Simulation summary

compound & space group & method & remark & result \\
\hline
La4PtTeSe2 & P2/m & r²SCAN+rVV10 & - & density of states at the Fermi level with spin-orbit coupling 0.65 per eV per atom \\
CoFeV & I4mm & DFT (r2SCAN) & - & wavelength of the dip in R(λ) 530 nm; reflectance R(λ$_{dip}$) 51 % \\
Zn$_{17}$ZrMg & R3m & DFT (r2SCAN) & - & average volume of magnesium atoms by Bader partitioning 7.1 Å³; average volume of zirconium atoms by Bader partitioning 16.8 Å³; average volume of zinc atoms by Bader partitioning 15.3 Å³ \\
Rh4IrPd & P4/mmm & DFT (r2SCAN) & metallic, and in good metals electrons carry most of the heat & Pugh's ductility index (B/G) 1.94; speed of longitudinal sound waves 5.76 km s⁻¹; sound velocity v$_T$ (shear mode) 3.19 km s⁻¹; mean sound speed 3.55 km s⁻¹; Debye temperature 439 K; amorphous limit of the lattice thermal conductivity 1.2 W m⁻¹ K⁻¹ \\
AlGaCuTi & Pmmm & DFT (r2SCAN) & - & average Ti Bader charge 1.16 e; average Cu Bader charge -0.85 e; average Ga Bader charge -0.87 e; average Al Bader charge 0.57 e \\
Gd3Co4Sn13 & Pm-3n & DFT (r2SCAN) & - & normalized volume derivative of the magnetic moment, (V/M)(dM/dV) 0.07; bulk modulus 88.8 GPa \\
YFeGe2O7 & C2/m & r²SCAN+U shifted to the HSE06 gap & - & direct absorption onset at α = 1 μm⁻¹ 4.22 eV; computed absorption threshold measured from the band-gap energy 0.04 eV; direct absorption onset at α = 10 μm⁻¹ 4.41 eV; direct optical absorption coefficient α at λ = 589 nm 0.00 per μm; ideal solar cell efficiency for a 0.5 μm thick absorber with direct absorption only 0.0 % \\
Lu5Tl3 & P63/mcm & DFT (r2SCAN) & - & Tl-site V$_{zz}$ 38.7 ×10²¹ V/m²; η of the EFG at Tl 0.24 \\